Simulation summary

CoPtNi [P4/nmm], (100) surface, 3.9 Å film / GGA-PBEsol (remark: doubtful) / magnetic moment per atom 1.0 μB per atom
RuCo6 [C2/m], (001) surface, 16.4 Å film / GGA-PBEsol / magnetic moment per atom 1.2 μB per atom
CoAg [R-3m], (11-20) surface plane, 9.5 Å film / WC / magnetic moment per atom 0.9 μB per atom
CoPdNi, (11-20) film, about 8 Å thick, with Pt for the outermost Pd / PW91 / magnetic moment per atom 1.0 μB per atom
FeScInS4 [Imma] / MS2 / magnetic moment per atom 0.6 μB per atom
CoCu [P63/mmc], (10-10) surface plane, 8.6 Å film / GGA-PBE / magnetic moment per atom 0.9 μB per atom
CuScAsCl [R3m] / r2SCAN meta-GGA / magnetic moment per atom 0.2 μB per atom
RuCo5 [C2/m], (100) surface plane, 6.1 Å film / GGA-PBEsol / magnetic moment per atom 1.4 μB per atom